Simulation summary

BN (P-6m2, hexagonal), two-dimensional structure, 2-layer; hybrid DFT (HSE06) (remark: doubtful); conduction band minimum below the vacuum level: 1.0 eV; vs measured: BN (cubic, F-43m): electron affinity -0.3 eV
ordered AlP₀.₇₅As₀.₂₅(010) surface (Cm, monoclinic), film thickness 5.9 Å; hybrid DFT (HSE06); conduction band minimum below the vacuum level: 5.0 eV